Simulation summary

Formula; Symmetry; Functional; Formation energy from the elements [eV/atom]
CuAlS₂; P4₂/m, tetragonal; optB88-vdW; -0.9
ScGaSe₂O₆F₂; Pm, monoclinic; SevenNet-0 (machine-learned potential); -1.9
Nb₂Cu₃Ag; P-6m2, hexagonal; MACE-MPA-0 (machine-learned potential); 0.1
AcZn₂PAsN₃; Cm, monoclinic; DFT-PBEsol; -0.6
BaIn₂TeSe₃; C2, monoclinic; r2SCAN+SOC; -1.2
Na₆OSI₂; Fm-3m, cubic; SCAN+rVV10; -1.5
Li₅AlO₄; P2/m, monoclinic; TPSS; -2.2
Mg2SnGeO6; R3; DFT-HSE06; -2.2